Simulation summary

| Formula | Space group | System | Method | Remark | Peak thermoelectric power factor per relaxation time at 300 K [×10¹⁰ W/(m K² s)] | Peak thermoelectric power factor per relaxation time at 600 K [×10¹⁰ W/(m K² s)] | Peak thermoelectric power factor per relaxation time at 900 K [×10¹⁰ W/(m K² s)] |
|---|---|---|---|---|---|---|---|
| AlSiTe | R-3m | electrons | r2SCAN with spin–orbit coupling | The undoped crystal's own electrons and holes change the coefficient by 10 μV/K or more up to 10¹⁸ per cm³ at 900 K, and the second set's often at heavier doping and lower temperature too. Those values hang on the gap, and on giving electrons and holes the same relaxation time. r2SCAN usually makes a gap too narrow. HSE06 gives these bands a gap of 1.44 eV | 25 | 64 | 110 |
| orthorhombic arsenic | - | free holes | HSE06 with spin–orbit coupling | - | 12 | 33 | 56 |
| RbLi(NH2)2 | Pnma | free holes | r2SCAN with spin–orbit coupling | - | 8.4 | 9.6 | 9.4 |
| Ba2La2ZnW2O12 | R-3 | conduction electrons | HSE06 with spin–orbit coupling | - | 13 | 12 | 11 |
| Pb2O(OH)I | C2/m | electrons | r2SCAN with spin–orbit coupling | - | 7.0 | 19 | 28 |
| BaNbF7 | P2_1/m | free holes | HSE06 with spin–orbit coupling | The holes are so heavy that they may hop rather than move in bands, which the calculation assumes | 9.0 | 11 | 10 |
| K2Zr(IO3)6 | R-3 | conduction electrons | HSE06 with spin–orbit coupling | - | 9.4 | 12 | 13 |
| MgTiSiO5 | Cc | free holes | r2SCAN with spin–orbit coupling | The holes are so heavy that they may hop rather than move in bands, which the calculation assumes | 17 | 22 | 22 |
| Zn2SnO4 | P4122 | holes | r2SCAN with spin–orbit coupling | - | 30 | 36 | 36 |
| CsCa(N3)3·H2O | P-1 | electrons | HSE06 with spin–orbit coupling | - | 8.7 | 13 | 14 |
| Cu2HgSnSe3S | Cm | electrons | r2SCAN with spin–orbit coupling | The undoped crystal's own electrons and holes change the coefficient by 10 μV/K or more up to 10¹⁸ per cm³ at 300 K, up to 10¹⁹ at 600 K and up to 10²⁰ at 900 K, and the second set's often at heavier doping and lower temperature too. Those values hang on the gap, and on giving electrons and holes the same relaxation time. r2SCAN can close a real gap. HSE06 gives these bands a gap of 0.40 eV | 3.3 | 12 | 22 |
| OsSi2 | C2/m | holes | HSE06 with spin–orbit coupling | - | 22 | 45 | 65 |